Simulation summary

According to GLLB-SC, Se4 Sn1 Zr1 in Cmc21, no. 36 has a hole mass (harmonic mean over directions) of 0.499 m_e.